{"compound": "wurtzite GaN", "system": "Ga-site Mn paired with N-site S, charge +1, spin 2, about Cs symmetry, nucleus: Ga with 4 N at 1.93 to 1.96 Å, 2.95 Å from the atom with the most spin", "method": "HSE06", "nuclear quadrupole coupling constant (NQCC) of gallium-69 [MHz]": -7.33, "η_EFG": 0.83, "spin density integrated over the atom's Voronoi cell [electrons]": 0.006, "s contribution to the site's PAW-sphere spin magnetisation [electrons]": 0.003, "integrated p spin density inside the atomic PAW sphere [electrons]": 0.002, "atomic d spin population ρd (PAW sphere) [electrons]": 0.002}